Relaxed structures from a DFT study of P on In's site near the interface of Al2O3 on In-terminated InP(001)

They can include metastable forms and reference structures, such as a clean host or a free molecule. Learned potentials proposed many of the starting structures, and made any amorphous part.

A periodic cell (Al58H2In55O98P49), relaxed in r2SCAN:
262
Lattice="11.8136 0 0 0 11.8136 0 0.3338 0.4991 31.6408" pbc="T T T"
In 0.51 0.136 0.071
In 8.975 3.054 0.131
O 7.896 10.846 0.109
In 2.754 3.311 0.223
In 11.488 6.3 0.153
In 6.064 0.031 0.429
In 8.924 9.229 0.92
In 2.937 9.075 0.995
P 4.521 4.754 1.545
P 7.414 1.773 1.696
P 10.283 4.64 1.688
P 1.55 1.71 1.826
P 1.353 7.397 1.835
P 7.314 7.483 1.773
P 10.653 10.775 1.864
P 4.551 10.626 2.04
In 5.898 3.271 3.142
In 8.968 0.302 3.203
In 11.82 3.192 3.187
In 3.06 6.062 3.217
In 8.848 6.081 3.257
In 0.053 9.097 3.317
In 2.978 0.319 3.394
In 5.975 8.981 3.381
P 4.552 1.766 4.747
P 1.549 4.608 4.693
P 7.386 4.625 4.747
P 10.37 7.565 4.721
P 7.511 10.561 4.689
P 10.374 1.762 4.756
P 4.419 7.566 4.79
P 1.563 10.537 4.802
In 6.012 0.213 6.186
In 11.849 0.227 6.199
In 3.012 3.171 6.224
In 8.887 3.186 6.243
In 0.08 6.107 6.181
In 5.944 6.108 6.239
In 8.934 9.073 6.208
In 3.007 9.072 6.298
P 1.539 1.677 7.685
P 7.452 1.675 7.725
P 4.48 4.631 7.718
P 10.407 4.65 7.689
P 1.518 7.571 7.729
P 7.438 7.606 7.681
P 10.401 10.545 7.693
P 4.531 10.561 7.699
In 3.021 0.204 9.165
In 8.945 0.199 9.196
In 11.87 3.145 9.165
In 5.966 3.162 9.191
In 3.008 6.092 9.199
In 8.925 6.133 9.154
In 5.987 9.076 9.192
In 11.843 9.056 9.194
P 7.469 4.651 10.645
P 4.52 7.559 10.65
P 1.515 10.556 10.637
P 4.495 1.673 10.655
P 10.425 1.672 10.681
P 1.522 4.611 10.665
P 10.371 7.575 10.687
P 7.487 10.523 10.678
In 2.975 9.023 12.048
In 6.036 0.241 12.113
In 2.99 3.117 12.131
In 8.954 3.189 12.129
In 11.837 6.061 12.145
In 6.022 6.12 12.163
In 8.916 9.039 12.211
In 11.879 11.997 12.194
P 4.506 10.497 13.428
P 7.503 1.728 13.605
P 4.519 4.586 13.559
P 1.49 7.586 13.558
P 1.524 1.694 13.685
P 10.412 4.596 13.702
P 7.477 7.547 13.743
P 10.402 10.509 13.683
In 2.966 6.042 14.918
In 3.115 11.952 14.934
In 5.927 9.152 15.03
In 8.968 0.27 15.13
In 5.998 3.172 15.093
In 11.816 8.939 15.159
In 11.784 3.071 15.265
In 9.021 6.077 15.269
P 4.68 1.441 16.445
P 4.303 7.614 16.409
P 1.721 10.402 16.433
P 7.281 10.734 16.48
P 1.604 4.659 16.555
P 7.434 4.585 16.687
P 10.541 1.432 16.786
P 10.589 7.439 16.851
In 3.049 2.869 17.619
P 3.118 9.067 17.629
In 8.83 9.088 17.564
In 6.193 6.492 17.874
In 8.92 2.884 18.166
O 1.874 8.211 18.345
In 0.77 11.922 18.423
In 6.02 0.313 18.462
O 7.18 8.152 18.538
In 1.039 6.13 18.57
O 1.514 2.004 18.792
O 4.349 3.406 19.132
O 7.739 1.381 19.154
H 9.598 3.998 19.298
O 8.521 10.243 19.369
O 2.22 10.667 19.577
O 4.283 0.764 19.75
O 3.102 6.031 19.682
Al 1.289 9.172 19.788
O 11.347 9.307 19.841
O 5.508 10.293 19.833
O 0.647 4.562 19.938
O 5.851 5.958 19.9
Al 7.011 9.321 19.878
Al 4.429 4.902 19.982
Al 1.062 2.883 20.244
O 11.464 11.762 20.171
Al 10.01 10.684 20.297
Al 3.845 10.958 20.334
O 11.947 7.013 20.616
Al 4.331 2.311 20.727
Al 7.889 1.445 20.955
O 11.349 2.453 21.015
O 2.357 8.493 21.047
O 6.195 2.256 21.106
O 2.527 2.951 21.232
Al 2.967 6.886 21.206
O 7.101 8.259 21.344
O 9.44 0.466 21.351
Al 0.407 5.492 21.404
Al 10.969 8.357 21.425
Al 6.112 6.758 21.498
O 4.65 4.089 21.554
O 9.577 9.548 21.575
O 8.477 3.085 21.703
Al 11.304 0.789 21.814
Al 10.204 3.269 22.128
Al 6.668 3.71 22.113
O 4.458 6.91 22.122
O 3.232 10.719 22.081
O 7.209 12.004 22.144
O 2.051 5.676 22.181
O 4.209 1.293 22.346
O 10.86 4.91 22.368
O 6.853 5.48 22.499
O 1.183 0.917 22.564
Al 3.009 4.083 22.597
O 9.859 7.388 22.551
Al 8.448 8.584 22.62
O 0.335 9.145 22.573
Al 2.162 9.343 22.635
Al 5.873 1.122 22.818
Al 2.824 0.401 23
Al 8.866 11.566 23.018
O 10.767 11.502 23.247
O 10.905 2.333 23.463
O 6.424 2.726 23.573
Al 10.178 6.042 23.622
O 1.547 3.736 23.763
O 2.82 8.107 23.762
O 8.484 10 23.812
O 4.096 4.742 23.885
Al 11.714 10.234 23.948
Al 0.952 2.059 23.962
Al 3.761 6.562 23.986
O 7.598 7.718 23.97
O 8.727 1.152 24.165
Al 7.136 6.05 24.217
O 1.713 10.323 24.256
O 8.858 5.206 24.41
O 6.05 0.476 24.587
O 2.73 1.242 24.564
O 11.653 6.373 24.575
Al 7.228 1.78 24.813
O 5.287 6.892 24.808
Al 1.118 5.119 24.863
Al 10.211 1.655 25.101
Al 2.333 8.96 25.246
Al 8.131 8.972 25.25
O 12.001 1.449 25.422
Al 4.993 4.492 25.375
O 6.717 4.784 25.393
O 2.551 5.977 25.378
O 10.938 9.559 25.379
O 6.32 9.586 25.552
O 9.392 7.593 25.738
Al 8.447 4.157 25.882
Al 11.306 7.768 25.866
O 10.139 3.339 25.981
Al 5.365 8.188 26.029
Al 6.034 11.256 26.044
Al 3.646 1.37 26.074
O 4.587 2.924 26.133
O 7.746 2.532 26.258
O 3.678 8.739 26.346
O 0.994 4.287 26.444
O 1.184 8.312 26.387
O 9.674 0.48 26.483
O 4.518 11.786 26.751
O 8.544 9.736 26.866
Al 10.221 10.529 26.863
Al 0.712 0.974 26.993
O 4.461 5.305 26.975
Al 2.581 5.083 27.136
Al 11.367 3.592 27.236
O 11.047 6.53 27.185
Al 9.282 6.654 27.225
O 6.519 7.466 27.22
O 12.02 11.17 27.219
O 2.352 1.427 27.319
O 8.59 5.065 27.428
O 6.894 12.097 27.395
Al 8.377 1.306 27.592
Al 2.557 8.078 27.742
Al 4.781 3.629 27.892
O 11.504 1.996 28.043
O 1.89 6.417 28.104
Al 5.521 6.326 28.238
Al 7.62 8.878 28.229
O 3.041 3.787 28.36
O 10.771 9.429 28.399
Al 12.046 6.134 28.547
O 4.12 7.533 28.525
Al 5.354 12.14 28.534
O 4.857 2.056 28.623
O 6.118 4.629 28.633
O 8.802 7.49 28.643
O 6.039 9.696 28.593
O 8.528 2.691 28.765
O 11.639 4.431 28.818
O 1.969 9.518 28.844
Al 0.378 10.36 28.753
Al 3.04 1.909 28.947
Al 7.85 4.269 28.901
O 9.192 12.139 29.033
O 3.657 11.937 29.346
Al 10.648 1.22 29.418
Al 5.143 8.554 29.548
Al 9.974 8.41 29.664
O 8.438 9.556 29.74
O 11.441 7.119 29.794
O 6.101 7.099 29.906
O 11.783 11.705 29.887
Al 2.99 10.492 29.97
Al 8.034 11.222 29.997
O 6.427 12.02 30.017
O 1.718 2.154 30.148
Al 0.549 3.497 30.173
O 8.105 4.85 30.605
O 10.897 2.482 30.724
O 4.146 9.361 30.703
H 4.27 3.004 30.858
O 1.268 4.744 31.192
O 10.344 8.449 31.417
O 2.093 10.823 31.437
In 6.78 6.229 31.633

A periodic cell (Al58H2In55O98P49), relaxed in r2SCAN:
262
Lattice="11.8136 0 0 0 11.8136 0 0.3338 0.4991 31.6408" pbc="T T T"
In 0.514 0.143 0.065
In 8.984 3.064 0.142
O 7.895 10.859 0.107
In 2.76 3.322 0.227
In 11.513 6.295 0.163
In 6.069 0.048 0.429
In 8.928 9.235 0.902
In 2.933 9.09 0.988
P 4.521 4.765 1.549
P 7.416 1.788 1.7
P 10.288 4.651 1.694
P 1.548 1.721 1.818
P 1.361 7.412 1.842
P 7.313 7.494 1.758
P 10.652 10.787 1.854
P 4.548 10.642 2.031
In 5.902 3.288 3.146
In 8.973 0.316 3.201
In 11.822 3.201 3.188
In 3.069 6.083 3.224
In 8.847 6.1 3.249
In 0.053 9.117 3.314
In 2.978 0.335 3.388
In 5.976 8.996 3.368
P 4.549 1.785 4.74
P 1.552 4.623 4.684
P 7.387 4.649 4.745
P 10.366 7.586 4.709
P 7.509 10.577 4.678
P 10.373 1.779 4.756
P 4.426 7.591 4.793
P 1.56 10.561 4.8
In 6.011 0.233 6.172
In 11.849 0.251 6.205
In 3.014 3.191 6.219
In 8.89 3.212 6.241
In 0.08 6.127 6.162
In 5.951 6.134 6.244
In 8.934 9.094 6.2
In 3.012 9.105 6.295
P 1.541 1.706 7.686
P 7.444 1.699 7.708
P 4.476 4.655 7.711
P 10.413 4.68 7.68
P 1.509 7.598 7.702
P 7.444 7.635 7.685
P 4.532 10.6 7.698
P 10.392 10.568 7.689
In 3.026 0.244 9.175
In 8.926 0.223 9.184
In 5.962 3.181 9.181
In 11.877 3.182 9.163
In 2.995 6.126 9.174
In 8.946 6.17 9.154
In 5.989 9.113 9.187
In 11.843 9.076 9.177
P 10.422 1.692 10.649
P 7.478 4.673 10.611
P 4.498 7.597 10.613
P 1.524 10.562 10.615
P 4.486 1.725 10.675
P 1.516 4.665 10.664
P 10.385 7.615 10.698
P 7.473 10.565 10.688
In 5.999 0.261 12.136
In 3 3.21 12.148
In 8.957 3.208 12.094
In 6.018 6.157 12.088
In 2.976 9.044 12.055
In 11.872 12.002 12.142
In 11.861 6.117 12.175
In 8.927 9.092 12.214
P 4.463 10.521 13.468
P 1.504 1.717 13.605
P 7.497 1.768 13.58
P 4.536 4.705 13.566
P 1.523 7.626 13.62
P 10.375 4.648 13.668
P 7.414 7.604 13.663
P 10.454 10.529 13.693
In 3.019 11.982 14.936
In 3.088 6.21 15.034
In 8.935 0.255 15.063
In 11.778 3.101 15.147
In 5.976 3.22 15.059
In 5.893 9.145 15.055
In 8.937 6.163 15.178
In 11.819 8.923 15.247
P 4.8 1.352 16.34
P 1.859 4.383 16.344
P 7.331 10.704 16.457
P 1.634 10.534 16.587
P 10.402 1.596 16.706
P 7.384 4.647 16.653
P 4.303 7.847 16.664
P 10.514 7.369 16.767
In 8.868 9.052 17.518
In 3.174 2.614 17.634
P 3.566 9.925 17.584
In 6.198 6.548 17.902
In 0.336 0.353 18.211
In 8.802 3.01 18.179
In 1.503 5.704 18.343
O 1.308 7.68 18.297
In 6.106 12.062 18.397
O 7.298 8.11 18.612
O 1.518 1.978 18.79
O 7.761 1.394 19.142
O 3.159 9.895 19.102
O 4.424 3.26 19.152
H 9.578 4.031 19.332
O 8.631 10.231 19.334
O 3.296 5.891 19.644
O 4.286 0.649 19.696
Al 0.784 8.251 19.8
O 0.725 4.566 19.946
O 5.99 5.849 19.92
Al 7.201 9.287 19.936
O 5.78 10.328 19.916
Al 4.598 4.759 19.976
O 11.172 9.227 20.003
O 11.555 11.694 20.145
Al 1.119 2.863 20.255
Al 10.042 10.659 20.333
Al 4.105 10.822 20.345
Al 4.36 2.162 20.737
Al 7.923 1.394 20.949
O 11.747 7.034 20.864
O 11.386 2.442 20.988
O 2.187 8.293 20.958
O 6.207 2.139 21.134
Al 3.054 6.801 21.127
O 2.594 2.875 21.239
O 9.506 0.465 21.315
Al 0.403 5.479 21.41
O 7.128 8.214 21.398
Al 6.169 6.695 21.502
O 4.73 3.999 21.574
Al 10.803 8.4 21.637
O 8.48 3.046 21.696
O 9.438 9.658 21.714
Al 11.342 0.776 21.795
O 3.134 10.594 21.885
Al 10.212 3.234 22.11
Al 6.658 3.647 22.127
O 2.096 5.626 22.111
O 4.504 6.903 22.086
O 7.28 11.93 22.142
O 4.246 1.052 22.319
O 10.841 4.887 22.364
O 1.208 0.875 22.54
O 6.871 5.428 22.537
Al 2.087 9.227 22.492
Al 3.035 4.046 22.581
O 9.733 7.414 22.68
Al 8.339 8.602 22.749
O 0.279 9.11 22.68
Al 5.917 1.029 22.815
Al 8.914 11.478 23
Al 2.799 12.043 23.007
O 10.801 11.485 23.231
O 10.939 2.304 23.433
O 6.43 2.655 23.575
Al 10.168 6.01 23.633
O 1.557 3.718 23.737
O 2.806 8.086 23.693
Al 1.002 2.023 23.941
O 4.101 4.727 23.858
O 8.455 9.997 23.934
Al 3.74 6.541 23.958
Al 11.766 10.277 23.998
O 8.769 1.111 24.135
O 7.512 7.711 24.075
Al 7.144 6.012 24.245
O 1.806 10.378 24.167
O 8.857 5.195 24.441
O 2.754 1.226 24.52
O 6.097 0.415 24.586
O 11.652 6.351 24.561
Al 7.272 1.724 24.796
O 5.238 6.834 24.836
Al 1.114 5.091 24.851
Al 10.234 1.633 25.077
Al 2.373 8.972 25.172
Al 8.11 8.956 25.342
O 12.023 1.406 25.395
Al 4.979 4.529 25.376
O 6.714 4.754 25.415
O 2.548 5.954 25.351
O 10.965 9.585 25.402
O 6.309 9.568 25.612
O 9.405 7.606 25.759
Al 8.453 4.128 25.894
Al 11.319 7.776 25.85
O 10.155 3.321 25.961
Al 5.369 8.151 26.036
Al 3.645 1.382 26.05
O 4.561 2.948 26.123
Al 6.035 11.243 26.064
O 7.763 2.498 26.242
O 1.213 8.326 26.313
O 3.689 8.747 26.299
O 0.996 4.273 26.434
O 9.685 0.47 26.479
O 4.52 11.807 26.744
O 8.555 9.731 26.926
Al 10.23 10.529 26.884
Al 0.712 0.978 26.99
O 4.453 5.316 26.988
Al 2.577 5.082 27.127
Al 11.363 3.594 27.233
O 11.071 6.543 27.181
Al 9.303 6.649 27.237
O 6.543 7.442 27.221
O 12.029 11.176 27.231
O 2.352 1.438 27.3
O 8.62 5.051 27.431
O 6.894 12.09 27.409
Al 8.386 1.29 27.586
Al 2.567 8.098 27.695
Al 4.776 3.638 27.883
O 11.501 1.998 28.034
O 1.897 6.438 28.072
Al 5.528 6.32 28.239
Al 7.643 8.859 28.276
O 3.034 3.794 28.359
O 10.792 9.424 28.415
Al 12.063 6.142 28.546
O 4.135 7.558 28.482
Al 5.356 12.167 28.537
O 4.854 2.072 28.622
O 6.131 4.621 28.615
O 6.076 9.678 28.635
O 8.825 7.473 28.667
O 8.546 2.681 28.751
O 11.652 4.438 28.808
O 1.981 9.526 28.818
Al 0.388 10.37 28.766
Al 3.035 1.919 28.934
Al 7.86 4.258 28.9
O 9.194 12.126 29.028
O 3.66 11.944 29.336
Al 10.639 1.23 29.414
Al 5.141 8.545 29.552
Al 10.004 8.401 29.682
O 11.461 7.115 29.802
O 8.467 9.544 29.78
O 6.079 7.077 29.91
O 11.779 11.719 29.888
Al 2.998 10.494 29.955
Al 8.029 11.214 29.996
O 6.428 12.031 30.017
O 1.719 2.159 30.14
Al 0.554 3.505 30.169
O 8.104 4.841 30.603
O 10.896 2.496 30.716
O 4.138 9.355 30.697
H 4.273 3.025 30.855
O 1.273 4.754 31.186
O 10.378 8.447 31.434
O 2.088 10.824 31.414
In 6.782 6.221 31.637

A periodic cell (Al58H2In55O98P49), relaxed in r2SCAN:
262
Lattice="11.8136 0 0 0 11.8136 0 0.3338 0.4991 31.6408" pbc="T T T"
In 0.51 0.136 0.069
In 8.975 3.049 0.133
O 7.886 10.844 0.11
In 2.751 3.302 0.223
In 11.492 6.29 0.157
In 6.055 0.031 0.426
In 8.914 9.222 0.91
In 2.931 9.072 0.989
P 4.511 4.753 1.542
P 7.404 1.772 1.694
P 10.275 4.639 1.691
P 1.537 1.709 1.828
P 1.346 7.398 1.834
P 7.301 7.482 1.772
P 10.642 10.771 1.856
P 4.54 10.627 2.038
In 5.883 3.267 3.136
In 8.953 0.295 3.196
In 11.803 3.187 3.189
In 3.046 6.059 3.215
In 8.833 6.078 3.254
In 0.035 9.094 3.311
In 2.961 0.312 3.393
In 5.958 8.978 3.377
P 4.532 1.766 4.743
P 1.53 4.608 4.691
P 7.366 4.623 4.742
P 10.351 7.564 4.716
P 7.491 10.56 4.685
P 10.351 1.758 4.753
P 4.399 7.566 4.788
P 1.539 10.534 4.799
In 5.987 0.21 6.179
In 11.822 0.221 6.196
In 2.989 3.168 6.218
In 8.86 3.18 6.238
In 5.92 6.102 6.234
In 11.869 6.103 6.178
In 8.911 9.068 6.202
In 2.978 9.067 6.293
P 1.512 1.675 7.676
P 7.42 1.674 7.722
P 4.453 4.628 7.716
P 10.376 4.648 7.683
P 1.489 7.567 7.728
P 7.41 7.603 7.674
P 10.369 10.543 7.691
P 4.497 10.562 7.69
In 8.89 6.127 9.148
In 2.992 0.207 9.161
In 8.905 0.192 9.191
In 11.837 3.138 9.152
In 5.933 3.156 9.193
In 2.976 6.083 9.196
In 5.946 9.068 9.174
In 11.81 9.053 9.188
P 7.429 4.652 10.645
P 4.487 7.555 10.641
P 1.481 10.557 10.627
P 4.459 1.672 10.663
P 10.386 1.669 10.667
P 1.491 4.593 10.654
P 10.333 7.573 10.678
P 7.426 10.523 10.665
In 2.939 9.02 12.032
In 5.984 0.228 12.129
In 2.951 3.111 12.144
In 8.915 3.183 12.118
In 11.808 6.052 12.119
In 5.969 6.109 12.165
In 8.844 9.026 12.178
In 11.84 11.997 12.177
P 1.475 7.561 13.524
P 4.452 10.485 13.456
P 7.462 1.728 13.598
P 4.466 4.59 13.579
P 10.306 10.527 13.632
P 1.485 1.673 13.684
P 10.389 4.582 13.681
P 7.418 7.551 13.74
In 2.968 6.078 14.994
In 11.733 8.941 15.035
In 3.059 11.936 14.968
In 8.947 0.309 15.136
In 5.939 3.148 15.088
In 5.873 9.147 15.07
In 8.917 6.009 15.207
In 11.793 3.091 15.267
P 4.601 1.461 16.471
P 1.524 10.446 16.459
P 7.244 10.773 16.473
P 1.521 4.713 16.601
P 4.352 7.634 16.552
P 7.391 4.55 16.692
P 10.541 1.447 16.786
P 10.462 7.446 16.765
P 2.22 8.37 16.872
In 8.791 9.145 17.564
In 3.031 2.973 17.658
In 6.246 6.476 17.949
In 8.919 2.893 18.146
O 1.672 8.024 18.346
In 6.014 0.355 18.459
In 0.359 6.14 18.477
In 0.81 11.937 18.482
O 7.226 8.151 18.583
O 1.534 2.02 18.813
O 4.423 3.359 19.145
O 7.752 1.399 19.155
H 9.64 4.062 19.215
O 8.549 10.269 19.379
O 2.343 10.564 19.424
O 3.314 6.008 19.662
Al 1.338 9.148 19.72
O 4.295 0.743 19.761
O 11.395 9.321 19.847
O 5.515 10.264 19.803
O 0.655 4.586 19.91
Al 7.039 9.334 19.905
Al 4.553 4.861 19.992
O 6.024 5.865 19.96
Al 1.077 2.912 20.249
O 11.531 11.756 20.229
Al 10.049 10.698 20.314
Al 3.87 10.927 20.309
O 11.761 6.954 20.569
Al 4.346 2.281 20.743
Al 7.911 1.441 20.96
O 11.364 2.47 21.009
O 2.307 8.416 21.017
O 6.213 2.216 21.128
Al 3.048 6.847 21.129
O 2.552 2.964 21.23
O 9.47 0.471 21.349
Al 0.422 5.499 21.392
O 7.121 8.271 21.369
Al 10.96 8.356 21.424
Al 6.161 6.749 21.529
O 4.705 4.052 21.58
O 9.587 9.55 21.573
O 8.492 3.087 21.696
Al 11.326 0.818 21.85
O 3.197 10.682 22.027
Al 10.218 3.276 22.128
Al 6.662 3.705 22.122
O 2.072 5.687 22.13
O 4.498 6.928 22.128
O 7.24 11.983 22.147
O 4.221 1.237 22.352
O 10.888 4.907 22.385
O 6.876 5.469 22.541
O 1.209 0.926 22.57
Al 3.028 4.1 22.585
O 9.86 7.397 22.579
Al 8.462 8.588 22.641
O 0.332 9.105 22.588
Al 2.153 9.294 22.599
Al 5.895 1.106 22.815
Al 8.888 11.563 23.023
Al 2.827 12.165 23.01
O 10.786 11.495 23.251
O 10.927 2.311 23.444
O 6.438 2.714 23.579
Al 10.197 6.043 23.631
O 1.568 3.749 23.757
O 2.836 8.109 23.756
O 8.508 10.001 23.826
O 4.109 4.758 23.876
Al 11.729 10.223 23.945
Al 0.999 2.062 23.969
Al 3.787 6.577 23.97
O 7.603 7.723 23.989
O 8.748 1.153 24.164
Al 7.163 6.049 24.241
O 1.735 10.332 24.225
O 8.882 5.212 24.431
O 6.075 0.466 24.589
O 2.746 1.236 24.565
O 11.674 6.379 24.58
Al 7.246 1.775 24.815
O 5.298 6.886 24.826
Al 1.138 5.127 24.866
Al 10.234 1.654 25.097
Al 2.356 8.974 25.232
Al 8.146 8.974 25.264
O 12.023 1.463 25.424
Al 5.002 4.516 25.374
O 6.732 4.782 25.409
O 2.572 5.982 25.379
O 10.959 9.563 25.384
O 6.336 9.588 25.563
O 9.409 7.6 25.746
Al 8.464 4.154 25.89
Al 11.326 7.773 25.867
O 10.157 3.338 25.975
Al 5.381 8.19 26.037
Al 3.661 1.382 26.075
O 4.591 2.942 26.128
Al 6.048 11.257 26.05
O 7.763 2.529 26.261
O 3.696 8.758 26.338
O 1.01 4.293 26.445
O 1.207 8.323 26.376
O 9.693 0.482 26.484
O 4.533 11.798 26.754
O 8.562 9.741 26.875
Al 10.239 10.532 26.865
Al 0.726 0.982 26.996
O 4.476 5.316 26.983
Al 2.597 5.094 27.136
Al 11.381 3.597 27.234
O 11.068 6.538 27.188
Al 9.302 6.656 27.229
O 6.541 7.469 27.225
O 12.037 11.177 27.219
O 2.365 1.438 27.32
O 8.615 5.064 27.434
O 6.907 12.1 27.399
Al 8.392 1.305 27.593
Al 2.573 8.09 27.731
Al 4.794 3.64 27.889
O 11.516 2.003 28.045
O 1.906 6.43 28.102
Al 5.537 6.331 28.24
Al 7.64 8.878 28.236
O 3.055 3.798 28.366
O 10.79 9.433 28.404
Al 12.066 6.141 28.55
O 4.139 7.548 28.513
Al 5.364 12.155 28.532
O 4.869 2.068 28.62
O 6.137 4.632 28.631
O 8.821 7.489 28.648
O 6.064 9.698 28.603
O 8.55 2.692 28.767
O 11.652 4.438 28.816
O 1.986 9.528 28.838
Al 0.393 10.368 28.754
Al 3.052 1.923 28.949
Al 7.866 4.27 28.903
O 9.199 12.138 29.034
O 3.669 11.949 29.348
Al 10.651 1.227 29.416
Al 5.155 8.559 29.55
Al 9.993 8.41 29.668
O 8.458 9.557 29.748
O 11.462 7.127 29.798
O 6.105 7.098 29.91
O 11.79 11.714 29.884
Al 3.003 10.501 29.967
Al 8.036 11.222 29.995
O 6.433 12.028 30.014
O 1.728 2.163 30.15
Al 0.552 3.501 30.172
O 8.109 4.849 30.609
O 10.902 2.485 30.725
O 4.155 9.367 30.702
H 4.277 2.985 30.874
O 1.267 4.746 31.196
O 10.345 8.435 31.425
O 2.095 10.825 31.429
In 6.779 6.223 31.635
